We ran DFT-r2SCAN on Ba2ZnSn2 (C2/m) and found that its σ$_{abs}$/V for a small spherical nanoparticle in water at λ = 400–700 nm is 15 μm²/μm³ and its σ$_{abs}$/V for a small spherical nanoparticle in water at λ = 700–1350 nm is 5.2 μm²/μm³.

When Na$_{2}$PtH$_{2}$F$_{8}$ (C2/m, no. 12) is calculated with DFT-r2SCAN, the EFG V$_{zz}$ (Na) is -0.45 ×10²¹ V/m², the asymmetry parameter η of the Na EFG tensor is 0.49, the abs(C$_{Q}$) for Na is 1.13 MHz, the maximum sodium nuclear quadrupole resonance (NQR) frequency is 0.587 MHz, the EFG V$_{zz}$ (H) is 3.39 ×10²¹ V/m² and the asymmetry parameter η of the H EFG tensor is 0.00.

We ran DFT-r2SCAN on Zr$_{3}$AuC$_{2}$ (P6$_{3}$/mmc, no. 194) and found that its density of states at the Fermi level is 0.52 per eV per atom.

We ran r2SCAN+rVV10 on La3RuTe2 (I4/mmm) and found that its average interband ε₂ between 800 and 2500 nm is 7.6.

We ran DFT-r2SCAN on Nd$_{3}$MnGaS$_{7}$ (P6$_{3}$, no. 173) and found that its highest spin magnetic moment μ$_{spin}$ in any atom-centred sphere with 4f moments left out is 4.22 μB, its splitting between spin-up and spin-down bands averaged over the top 1 eV of filled states is 0.018 eV, its mean spin-splitting energy over the first 1 eV of the unoccupied bands is 0.019 eV and its total energy of the lowest non-AM ordering minus that of the lowest AM ordering is 0.1 meV per magnetic atom.

When Ni$_{5}$In$_{3}$Sn$_{2}$ (Cmcm, no. 63) is calculated with DFT-r2SCAN, the ε″ (interband, 3 eV) is 13 and the ε″ (interband, 5 eV) is 11.

We ran DFT-r2SCAN on Sn-119 Moessbauer spectrometry of Sr$_{2}$PdCu$_{3}$Sn$_{4}$ (P-4m2, no. 115) and found that its average isomer shift relative to CaSnO$_{3}$ or SnO$_{2}$ is 1.93 mm/s.

We ran r2SCAN+rVV10 on EuYb$_{2}$SbI$_{3}$ (P4/mmm, no. 123) and found that its calculated insulating-spin bandgap is 0.16 eV.